First-principles data

RPBE run on Bi grain-boundary diffusion in the Σ = 11 (113)[1-10] symmetric tilt GB of FCC Rh (remark: the same calculation in r2SCAN missed its lab check) finished: energy of the substitutional Bi above the most stable state of Bi there = 0.00 eV, energy of the pair of substitutional Bi and a vacancy on Rh sites above the most stable state of Bi there = 0.49 eV